Simulation summary

| Formula | Symmetry | System | Method | Remark | Result |
|---|---|---|---|---|---|
| InGaZnO4 in a low-density amorphous state at 5.53 g/cm³ | - | O atom (bonded to 1 In, 1 Ga and 2 Zn; 3.26 Å from the defect) at an O vacancy holding one H (charge +1; as H on metal; the missing O was bonded to 1 In and 2 Zn; nearest metals Zn at 1.5 Å, Zn at 1.6 Å, In at 2.5 Å, Ga at 2.9 Å and Zn at 3.4 Å) | r2SCAN meta-GGA | such values missed their lab check; a learned potential made the glass | quadrupole coupling C_Q of ¹⁷O -3.23 MHz; field-gradient asymmetry η 0.86 |
| disordered RuO2 layer on Ru(0001), with 3.8 OH per nm² (a model of ruthenium's native oxide) versus amorphous SiO2 with 4.1 OH per nm² | - | initial uptake of MoCl5 with no inhibitor, precursor at 10 Pa | transition-state theory on r²SCAN+rVV10 (no better than guessing on published processes) | this method missed its lab check on sticking probabilities; first steps on ideal surfaces, not a film's selectivity; one patch of a glass that a learned potential made; the slab has a lower form; this approach missed its lab check on selectivity; uptake on SiO2 may be too low; uptake on oxidised Ru may be too high | log10 of the uptake rate on oxidised Ru over that on SiO2 (250 °C) 1.0; log10 of the uptake rate on oxidised Ru over that on SiO2 (400 °C) 1.8 |
| dried amorphous SiO2 with 1.4 × 10¹⁴ free OH/cm² and strained, exposed surface Si | - | reaction MoCl5 → MoCl4* + Cl* at a full inhibitor layer of aniline (bound by aniline → C6H6N* + H*; 1.4 per nm²), less one molecule per cell,, at a gas pressure of 10 Pa, in a 1.45 nm² simulation cell | transition-state theory on HSE06-D3(BJ)//r²SCAN+rVV10 | not checked against measurements; one patch of a glass that a learned potential made; the product can fall back, so it assumes a further step that takes 1 s; the slab has a lower form; with estimated vibrations | log10 of the net rate per site in s⁻¹, ignoring competing reactions (250 °C) 4.1; log10 of the net rate per site in s⁻¹, ignoring competing reactions (400 °C) 1.8; log10 of the net rate per site in s⁻¹, ignoring competing reactions (550 °C) -0.9 |
| the gas-phase reaction Co(acac)(cod) → Co(cod) + acac | - | acac: acetylacetonato, cod: 1,5-cyclooctadiene | ωB97M(2)//PBE0-D3(BJ) | not checked against measurements; far from the other functionals; a ground state's spin is unsure | bond dissociation enthalpy at 298 K 372.5 kJ/mol |
| bare (0001) face of ruthenium | - | (1-ethyl-1,4-cyclohexadiene)(ethylbenzene)ruthenium adsorbed on a full inhibitor layer of butylphosphonic acid (bound by BuPO3H2 → PC4H10O3* + ½ H2; 5.7 per nm²), simulation cell cross-section 1.57 nm² | transition-state theory on rev-vdW-DF2//r²SCAN+rVV10 | not checked against measurements; crowded by its periodic images; the reference layer relaxed to a lower form; with estimated vibrations | log10 of the rate constant of molecular desorption in s⁻¹ (150 °C) 12.2 |
| the gas-phase dissociative ionization e⁻ + NbEtF4 → NbF4 + C2H5⁺ + 2 e⁻ | - | - | B2GP-PLYP-D3(BJ)//ωB97X-D3(BJ) | not checked against measurements | thermochemical threshold energy at 0 K 10.33 eV |
| Pd2Si | P-62m | interstitial Si | RPBE | not checked against measurements; the crystal distorts easily, so it may depend on the cell | effective formation energy (stoichiometric crystal at 300 °C) 0.47 eV |
| imidazole adsorbed on bare θ-TaN(0001), ending in Ta | - | undissociated, 1.12 molecules/nm² | rev-vdW-DF2 | the same calculation in r2SCAN+rVV10 missed its lab check; the surface is metastable, as it has a lower form | adsorption energy (negative if bound) -3.22 eV |